DFT results

ZrCu₂Na₂Te₄ (C2/m, #12) by r²SCAN → volume 26 Å³/atom
Sc₂AsTe (R3̄m, #166) by HSE → volume 23 Å³/atom